Calculated properties

| Formula | Symmetry | System | Functional | Remark | Result |
|---|---|---|---|---|---|
| an isolated pair of neutral Na and Xe atoms | - | lowest electronic state found, head-on collision, by centre-of-mass energy | scalar-relativistic LDA | not checked against measurements | r_min(E = 1 eV) 2.369 Å; r_min(E = 3 eV) 2.057 Å; r_min(E = 10 eV) 1.700 Å; r_min(E = 30 eV) 1.353 Å; r_min(E = 100 eV) 1.013 Å; r_min(E = 300 eV) 0.769 Å |
| gas-phase transition state leading from MoO2Cl2 + C6H5OH to MoO2(OC6H5)Cl + HCl | - | singlet path; second reactant: a molecular model of a phenolic hydroxyl; surface modeled: an oxidised carbon mask, or a resist | ωB97X-D3(BJ) | - | Mo-Cl distance (breaking bond) 2.72 Å; Mo–Cl Mayer BO (bond being broken) 0.46; H-O distance (breaking bond) 1.29 Å; H–O Mayer BO (bond being broken) 0.31; incipient Mo–O bond distance 2.00 Å; MBO of the forming Mo–O bond 0.57 |
| clean (100) surface of TiN | - | reaction [C4H10O3Si]H* + Ru(EtCp)2 → [C4H10O3Si]Ru(EtCp)* + EtCpH (Ru(EtCp)2 = bis(ethylcyclopentadienyl)ruthenium) at a full inhibitor layer of butyltrihydroxysilane (bound by Si(nBu)(OH)3 → SiC4H11O3* + ½ H2; 5.6 per nm²), at a gas pressure of 10 Pa, in a 1.78 nm² simulation cell | transition-state theory on optB88-vdW//r2SCAN+rVV10 | not checked against measurements; from a constrained structure, not a true saddle; its electronic state is in doubt; the final products' energy is unknown; with estimated vibrations | log10(net TOF / s⁻¹) at 150 °C, without competing reactions -97.2; log10(net TOF / s⁻¹) at 250 °C, without competing reactions -78.8; log10(net TOF / s⁻¹) at 350 °C, without competing reactions -66.3 |
| cubic cobalt disilicide | Fm-3m | solute Ta atoms, rich conditions defined by equilibrium with the elemental solids or by vacancy formation energies falling to zero, other intermetallic or compound phases disregarded | optB86b-vdW on r2SCAN geometries | not checked against measurements | equilibrium activation energy for diffusion by the interstitial mechanism, relative to its most stable site (Co-rich limit) 3.39 eV; equilibrium activation energy for diffusion by the interstitial mechanism, relative to its most stable site (Si-rich limit) 2.86 eV |
| dissociative ionization of gaseous LuI by electron impact to give Lu + I⁺ + 2 e⁻ | - | - | B2GP-PLYP-D3(BJ)//ωB97X-D3(BJ) | not checked against measurements; includes a large, rough spin-orbit shift; an atom's spin-orbit lowering may be too small | thermochemical reaction threshold ΔE(0 K) 14.49 eV |
| NMe3 adsorbed on bare Cu2O(111) | - | molecularly adsorbed at 0.81 per nm² | r2SCAN+rVV10 | - | binding energy to the surface (negative if bound) -1.86 eV |
| an extra Mo atom in amorphous Pd80Si20 | - | relaxed from the largest voids, mean over sites | DFT (r2SCAN) | a learned potential made the glass | Mo Bader charge at the local minimum 0.96 e; volume of the Bader basin of Mo at its resting site 13.5 Å3; local magnetic moment of Mo in the relaxed position 0.0 μ_B; equilibrium distance between Mo and the closest atom 2.47 Å |
| NbF5 adsorbed on the hydroxylated α-Al2O3 (0001) surface (15.3 bridging OH nm⁻²) | - | molecularly adsorbed at 0.73 per nm² | RPBE-D3//r2SCAN+rVV10 | not checked against measurements; counts from the monomer, though the vapour can be largely dimers; a bond of the surface opens | binding energy to the surface (negative if bound) -1.46 eV |
| CH3CH(CH3)OH* dissociation to CH3CH(CH3)O* + H* on F/Ir(111) with 11.6 F atoms/nm² | - | 1.03 nm² of surface per periodic cell | harmonic transition-state theory on optB88-vdW//rev-vdW-DF2 | the same calculation in rev-vdW-DF2 missed its lab check on clean surfaces' barriers; any barrier to entering the layer is left out; may be too fast, as any rise to the separated fragments isn't counted | log10 of the reactive sticking coefficient at 300 °C, neglecting site blocking by the layer 0.0 |
| dissociative ionization of gaseous Ta(CF3)Cl4 into Ta(CF3)Cl3 + Cl⁺ + 2 e⁻ by electron impact | - | - | r2SCAN-D4//ωB97X-D3(BJ) | not checked against measurements | thermochemical reaction threshold ΔE(0 K) 16.92 eV |
| antipolar orthorhombic (Pbca) HfO2 co-doped with 3.12 cat.% Y and 3.12 cat.% Nb | - | zero stress, one Hf30YNbO64 special quasirandom structure (SQS) | DFT (r2SCAN) | not checked against measurements | shortest pseudocubic lattice parameter 5.012 Å; intermediate pseudo-cubic cell parameter 5.069 Å; longest cell edge in the pseudocubic setting 5.233 Å |
| H transfer from adsorbed cyclo[CH2CH2CH2CHCH] to the Si-terminated RhSi(011) surface (MnP type, indexed with b < a < c) to form adsorbed cyclo[CH2CH2CHCHCH] | - | - | harmonic transition-state theory on rev-vdW-DF2 | this method missed its lab check on barriers | base-10 logarithm of the forward reaction rate constant in s⁻¹ at 200 °C 7.7; base-10 logarithm of the forward reaction rate constant in s⁻¹ at 300 °C 8.7; base-10 logarithm of the forward reaction rate constant in s⁻¹ at 400 °C 9.5; log10(k_rev/s⁻¹) at 300 °C, per site at unit coverages 8.0; log10 γ at 300 °C, γ = reaction probability per gas-surface collision -0.6 |
| zinc blende Si0.5Ge0.5 | - | Cr_Si, chemically ordered alloy, total spin moment of 2 μ_B in the 0 charge state and 3 μ_B in the -1 charge state | DFT (r2SCAN) | may be a broken-symmetry spin state; such values missed their lab check | photoluminescence linewidth at 0 K for recombination of a valence-band hole with the defect in charge state -1 0.09 eV |
| α-cristobalite SiO2(101) with 4.9 single silanols per nm² | - | etch step (*O)3SiF + H2S(g) → (*O)2SiF(SH) + *OH (H2S breaking the Si-O back bond), 1.63 nm² cell | rev-vdW-DF2//r2SCAN+rVV10 | r2SCAN+rVV10 missed its lab check on barriers | E_act (adsorbed reactants → TS) 1.83 eV; relative TS energy (separated reactants = 0) 1.36 eV; ΔE‡_rev 0.23 eV |
| the gas-phase dissociative ionization e⁻ + SiF3(OCH2CF3) → SiF2(OCH2CF3) + F⁺ + 2 e⁻ | - | - | B2GP-PLYP-D3(BJ)//ωB97X-D3(BJ) | not checked against measurements | thermochemical reaction threshold ΔE(0 K) 24.31 eV |
| Rh | Fm-3m | free-standing 0.66 nm thick (111) film, 3 atomic layers, with 8 Cl atoms/nm² adsorbed in an ordered layer on the top face, 300 K, current along [10-1] | PBEsol on rescaled r2SCAN geometries | not checked against measurements; the adsorbed atoms are so close that they probably repel and overlap | ballistic-limit G/W (chemical potential shift Δμ = -0.2 eV) 14.4 G₀/nm; ballistic-limit G/W (chemical potential shift Δμ = -0.1 eV) 14.5 G₀/nm; ballistic-limit G/W (chemical potential shift Δμ = +0.1 eV) 13.1 G₀/nm; ballistic-limit G/W (chemical potential shift Δμ = +0.2 eV) 13.4 G₀/nm |
| wurtzite-type Al0.75Sc0.25N substituted with magnesium on 12.5% of the cation sites and compensating nitrogen vacancies on 4.17% of the nitrogen sites | - | zero stress, one Al30Sc12Mg6N46 special quasirandom structure (SQS) | DFT-PBEsol | the same calculation in r2SCAN+rVV10 missed its lab check | piezoelectric coupling coefficient kt^2 25.7 % |
| gas-phase protolysis Al(N(CH3)2)3 + HI → Al(N(CH3)2)2I + HN(CH3)2 | - | - | ωB97X-D3(BJ) | - | S(products) − S(reactants) at 298 K and 1 bar 37.3 J/(mol K); ZPE contribution to the enthalpy of reaction 15.8 kJ mol⁻¹ |
| planar layered-hexagonal ZnO, constrained flat | - | in-plane lattice fixed to that of wurtzite (0001) at +2% biaxial strain | r2SCAN+rVV10 | - | ECN of Zn 3.5; mean bond length of zinc atoms 1.928 Å; ECN of O 3.5; mean bond length of oxygen atoms 1.928 Å |
| the aqueous equilibrium [Ga(H2O)6]³⁺ + C5H7O2⁻ ⇌ [Ga(C5H7O2)(H2O)4]²⁺ + 2 H2O | - | ligand, in any protonation state: acetylacetonate | PBE0-D3(BJ)/SMD//B3LYP-D4 with no outer waters | the same calculation in ωB97M-V/SMD missed its lab check; the method's mean absolute error on like measurements is 8.8 log units | log10 of the stability constant at 25 °C 24.5 |
| O-substituted TaSi2(10-12) (Si-terminated, one Si → O, site depth 0.4 Å) | - | oxygen relaxes away from the ideal site | RPBE on rescaled rev-vdW-DF2 geometries | the same calculation in rev-vdW-DF2 missed its lab check on pure metals | E_f(O_Si) referenced to H2O(g) − H2(g) and solid Si -0.38 eV; energy change on moving the impurity to this site from an equivalent site 4.2 Å below the surface -3.42 eV |
| cubic zinc-blende Al0.75Sc0.25N with 4.17% of the cations substituted by Y | - | zero stress, one Al34Sc12Y2N48 special quasirandom structure (SQS) | r2SCAN+rVV10 | - | mean qB(Al) 2.48 e; mean qB(Sc) 1.86 e; mean qB(Y) 1.95 e; mean qB(N) -2.31 e |
| clean Si0.25Ge0.75(001)-2×1 | - | band of the antisymmetric Ge-H stretch of GeH3 bonded to Si (one mode per cell) at the reacting site after the step GeH4(g) → GeH3* + H* (at the two atoms of one dimer (bare Si and bare Si)), 2.5 nm² cell | r2SCAN+rVV10 | not checked against measurements; this method's intensities are noisy on Si and Ge, and weak ones by twofold or more; the product may have lower forms | IR intensity per cell from the dynamic dipole normal to the surface 0.1 km/mol |
| cubic boron nitride | F-43m | C_B | G0W0 from r2SCAN + r2SCAN relaxation energies | a charge may not be stable; the host's gap may be too narrow; not converged with the cell's size; not checked against measurements | trap level Et − Ev (0/1−) 5.47 eV |
| Si3N4(0001) (β phase, NH2: 6.0 nm⁻², NH: 6.0 nm⁻²) | - | C atom (in C4H10Al; bonded to 3 H and C; one of 2 alike) of the adsorbed product of the step N-H* + AlEt3 → N-AlEt2* + C2H6, surface coverage 0.67 nm⁻² | HSE06 ΔSCF on r2SCAN+rVV10 geometries | not checked against measurements; the product may have lower forms | EB(C 1s) − EB(C 1s of C bonded to 3 H and C in gaseous AlEt3) -1.76 eV |
| the reaction AlCl* → Al* + Cl* on Al/Ni-terminated NiAl(110) precovered with 10.7 O per nm² | - | 0.94 nm² cell | RPBE//rev-vdW-DF2 | the surface itself rearranges; any barrier to entering the layer is left out; only an estimate, as no saddle converged; the top lies below the separated reactants or products | Ea,app (from the gas-phase reactant) -2.20 eV |
| amorphous In-Ga-Zn-O (In:Ga:Zn = 10:1:1) | - | In atom (bonded to 6 O; to 5 O without the defect; 2.80 Å from the defect) at interstitial H (charge -1; as a hydroxyl; nearest metals Ga at 2.4 Å, In at 2.8 Å, In at 3.0 Å, In at 3.1 Å and In at 3.1 Å) | DFT (r2SCAN) | not checked against measurements; a learned potential made the glass; metals trap two of the electrons, and in HSE06 such forms are almost never as stable as charge +1; includes a lasting rearrangement of the glass; without the cell's charged background, about 0.2 eV higher per unit of positive charge; with the core hole its sign may differ | initial-state In 1s core-level shift (CLS) from the mean In binding energy in the defect-free film -0.06 eV; initial-state chemical shift of the In 1s XPS binding energy from the same atom's defect-free value -0.16 eV |
| amorphous Ta2O5 with 4.7 OH per nm² | - | reaction OH* + Hacac → acac* + H2O (Hacac = acetylacetone (enol)), 1.27 nm² cell, gas at 10 Pa | transition-state theory on ωB97M-V//r2SCAN+rVV10 | r2SCAN+rVV10 missed its lab check on sticking probabilities; one patch of a glass that a learned potential made; the slab has a lower form | log10(net TOF / s⁻¹) at 150 °C, without competing reactions 4.4; log10(net TOF / s⁻¹) at 250 °C, without competing reactions 4.4; log10(net TOF / s⁻¹) at 350 °C, without competing reactions 4.3; log10(net TOF / s⁻¹) at 450 °C, without competing reactions 4.2 |
| AlBr(a) → Al(a) + Br(a) dissociation step on the Mo(110) facet | - | - | harmonic transition-state theory on optB88-vdW//rev-vdW-DF2 | the same calculation in rev-vdW-DF2 missed its lab check on barriers; an earlier saddle may be higher; the saddle is mainly another motion than the bond's breaking | base-10 logarithm of the forward reaction rate constant in s⁻¹ at 200 °C 11.4; base-10 logarithm of the forward reaction rate constant in s⁻¹ at 300 °C 11.5; base-10 logarithm of the forward reaction rate constant in s⁻¹ at 400 °C 11.6; log10(k_rev/s⁻¹) at 300 °C, per site at unit coverages 7.7; log10 γ at 300 °C, γ = reaction probability per gas-surface collision 0.0 |
| Si(100)-(2×1):H,OH (one of each per dimer, OH at the same end of every dimer in a row) | - | band of the bend of OH bonded to Si (one mode per cell) at the reacting site after the step O-H* + MoO2Cl2 → O-MoO2Cl* + HCl, cell covering 1.2 square nanometres | r2SCAN+rVV10 | the product may have lower forms | harmonic vibrational wavenumber ν̃ 881 cm^-1 |
| zinc blende indium antimonide | - | As_In | r2SCAN+rVV10 | a lower state may be missing | number of unpaired electrons (q = +2) 0.0; number of unpaired electrons (q = +1) 1; As local moment for q = +1 (PAW sphere) 0.06 μ_B |
| the gas-phase dissociative electron attachment e⁻ + IrH(PF3) → Ir(PF3) + H⁻ | - | - | PBE0-D3(BJ)//ωB97X-D3(BJ) | not checked against measurements; includes a large, rough spin-orbit shift | thermochemical reaction threshold ΔE(0 K) 2.11 eV |